- NaAlCrF6 (Imma): r²SCAN+U formation energy -3.23 eV/atom